[SevenNet-0 (machine-learned potential)] Al1 Mn1 Ni1 Ru1 in F-43m: mean atomic volume = 12.8 A^3/atom
[LDA] ordered In0.5Al0.5As0.75P0.25 in Amm2: mean atomic volume = 24.1 A^3/atom